DFT results

[RPBE//rev-vdW-DF2] the reaction HCOOH* → CHOH* + O* on Ru(0001) precovered with 2.9 tmm per nm², 1.02 nm² cell, tmm: trimethylenemethane (remark: the barrier may be too high, as the path starts above the reactants' lowest state; the reactant is unbound in this method, so this means little): activation energy from the adsorbed reactant = 1.04 eV
[DD-RSH-CAM] tetragonal BaTiO3 (space group P4mm), Sc on Ba's site (remark: the perfect host is probably unstable at 0 K; this method missed its lab check on levels): emission linewidth at 300 K for hole capture by the 0 charge state = 0.76 eV
[ωB97M-V//ωB97X-D3(BJ)] insertion Si(CH3)4(g) + SiHCl(g) → CH3SiHClSi(CH3)2CH3(g) (remark: this method missed its lab check on activation energies): ΔH‡(298 K) relative to separated reactants on the singlet surface = 70.8 kJ mol⁻¹
[r2SCAN+rVV10//rev-vdW-DF2] dissociation of adsorbed HI into adsorbed H and I on Mo(110) with 1.7 preadsorbed C6H6 per nm², simulation cell of 1.75 nm² in the surface plane (remark: the same calculation in rev-vdW-DF2 missed its lab check on clean surfaces' barriers; the clean surface was searched harder than the layer; the clean surface's cell may differ in width; the clean surface's value is doubtful): change in transition-state energy from the clean surface, with both energies relative to the gas = 0.04 eV